According to rev-vdW-DF2, Rb4SeS in #123 has an average volume per atom of 40.5 Å3/atom. According to DFT-r2SCAN, MnIr4 in #87 has an average volume per atom of 14.0 Å3/atom. At the r2SCANh level, Mg24PN15 in #5 shows an average volume per atom of 12.7 Å3/atom. According to DFT-r2SCAN, Cd2TeS in #160 has an average volume per atom of 30.1 Å3/atom.